First-principles data

Crystal  Symmetry  Case  Method  Result
GeSi$_{5}$  I$\bar{4}$m2  -  GFN1-xTB (tight binding)  C44 54.00 GPa
CdZnS2  P-4m2  on the lattice of CdZnSe2  PET-MAD-S 1.6 (machine-learned potential)  C44 30.57 GPa; ν (Hill average) 0.214; longitudinal wave velocity of the polycrystalline aggregate 4.077 km/s; v$_{t}$ (polycrystal) 2.458 km/s; Debye temperature (elastic) 274.4 K